Simulation summary

[r²SCAN+rVV10] Si(111), each top Si atom capped by one H, after adsorption of 1.7 HF nm⁻², removal of one surface atom as SiF2(g), cell area 1.15 nm² (remark: not checked against measurements; a rebuilt layer, which a real surface needn't reach; an upper bound): minimum removal energy over the sites sampled, any ligands coming from the surface = 1.85 eV
[r²SCAN+rVV10] initially bare a-HfO2 after replacement of 5.0 O/nm² with Br (2 Br per O replaced), removal of one surface atom as HfBr4(g), cell area 1.20 nm² (remark: not checked against measurements; a rebuilt layer, which a real surface needn't reach; an upper bound; one patch of a glass that a learned potential made): minimum removal energy over the sites sampled, any ligands coming from the surface = 0.92 eV
[HSE06//r²SCAN+rVV10] Si0.5Ge0.5(100), with OH on each dimer's Si and H on its Ge, on alternate sides of the row, after replacing 0.8 OH per nm² by F, removal of one surface atom as SiF(g), cell area 1.23 nm² (remark: not checked against measurements; an upper bound; one random arrangement of the alloy): minimum removal energy over the sites sampled, any ligands coming from the surface = 5.92 eV
[RPBE//r²SCAN+rVV10] initially bare Cu(110), after adsorbing 2.8 Br per nm², removal of one surface atom as Cu(g), 0.72 nm² cell (remark: not checked against measurements; an upper bound): minimum removal energy over the sites sampled, any ligands coming from the surface = 3.30 eV
[r²SCAN+rVV10] HCl/α-Al2O3(0001) adsorption system (15.3 molecules nm⁻², initially clean surface), removal of one surface atom as H2O(g), cell area 1.37 nm² (remark: not checked against measurements; a rebuilt layer, which a real surface needn't reach; an upper bound): minimum removal energy over the sites sampled, any ligands coming from the surface = 1.69 eV
[rev-vdW-DF2//r²SCAN+rVV10] initially bare TiN(100), after replacing 2.8 N per nm² by 3 F each, removal of one surface atom as Ti(g), 0.71 nm² cell (remark: not checked against measurements; a rebuilt layer, which a real surface needn't reach; an upper bound): minimum removal energy over the sites sampled, any ligands coming from the surface = 7.51 eV
[r²SCAN+rVV10] initially bare MgO(100), after replacing 0.7 O per nm² by 2 Cl each, removal of one surface atom as MgCl2(g), cell area 1.41 nm² (remark: not checked against measurements; an upper bound): minimum removal energy over the sites sampled, any ligands coming from the surface = 5.88 eV
[rev-vdW-DF2//r²SCAN+rVV10] initially bare Al(110), after adsorbing 8.9 Cl per nm², removal of one surface atom as AlCl3(g), 0.90 nm² cell (remark: not checked against measurements; a rebuilt layer, which a real surface needn't reach; an upper bound): minimum removal energy over the sites sampled, any ligands coming from the surface = 1.28 eV
[rev-vdW-DF2//r²SCAN+rVV10] initially bare a-InGaZnO4 after replacement of 3.4 O/nm² with Cl (2 Cl per O replaced), removal of one surface atom as ZnCl2(g), cell area 1.16 nm² (remark: not checked against measurements; a rebuilt layer, which a real surface needn't reach; an upper bound; one patch of a glass that a learned potential made): minimum removal energy over the sites sampled, any ligands coming from the surface = 2.16 eV
[RPBE//r²SCAN+rVV10] 4H-SiC(0001), with one H on each top Si atom, after adsorbing 2.0 HF per nm², removal of one surface atom as SiF(g), cell area 0.98 nm² (remark: not checked against measurements; a rebuilt layer, which a real surface needn't reach; an upper bound; on the hexagonally stacked one of this polytype's two terraces): minimum removal energy over the sites sampled, any ligands coming from the surface = 7.29 eV